Cu7Co (space group P2/m, no. 10), substitutional gold on the copper site (site 4 of 5), 1 in 28
functional: PET-OMat-S (machine-learned potential)
ΔE_sub: 0.05 eV